Simulation summary

formula; space group; case; functional; E_surf [J m-2]
BaRuGe3; I4mm; (103) surface; r²SCAN; 0.90